- reaction SiHCl3* → SiHCl2* + Cl* on Si-terminated CoSi2(111) precovered with 2.7 Me-amd per nm², 1.49 nm² cell, Me-amd: N,N'-dimethylacetamidinate: optB88-vdW//rev-vdW-DF2 (remark: the same calculation in rev-vdW-DF2 missed its lab check on clean surfaces' barriers; the layer has a lower arrangement that the search missed; the barrier may be too low, as DFT didn't follow the whole path) energy barrier for the surface reaction from the adsorbed initial state 0.80 eV, apparent activation barrier, referenced to the gas-phase reactant 0.21 eV
- cubic Cu (Fm3̄m), random distribution of Mo on the Cu sublattice, 5.8 per 100 lattice sites, begun with parallel moments: PBEsol (remark: relaxed without spin) D_calc 9.36 g/cm^3, volume dilatation referred to a perfect lattice of as many sites (uncertain by no less than 0.5 percentage points) 3.0 %